Simulation summary

r2SCAN run on Fe2Al3Si (Fd-3m) finished: shear modulus of elasticity = 95 GPa, Young's modulus = 231 GPa
r²SCAN+D4 run on rhombohedral Bi₂Sb₂Te₃Se₃ (R3m) finished: shear modulus of elasticity = 19 GPa, Young's modulus = 46 GPa
r²SCAN+rVV10 run on orthorhombic Sn₂Ca₅As₆ (Pbam) finished: shear modulus of elasticity = 21 GPa, Young's modulus = 55 GPa
r²SCAN+rVV10 run on hexagonal AlY₃N₂ (P6₃/mmc) finished: shear modulus of elasticity = 74 GPa, Young's modulus = 182 GPa